With TASK on r2SCAN+rVV10 geometries, we obtain for an orthorhombic (Pca2_1) Hf₀.₅Zr₀.₅O₂(001) ferroelectric capacitor with Mo(110) electrodes at zero bias (8 cation planes thick, ordered alloy, bcc Mo strained to fit the film, abrupt single-domain model, polarization counted from cubic fluorite, with 1 O added for each outermost cation at its top interface, polarized toward the top interface) (remark: not checked against measurements) an electron barrier shift ΔΦe at the upper interface (nonstoichiometric minus stoichiometric) of 0.09 eV.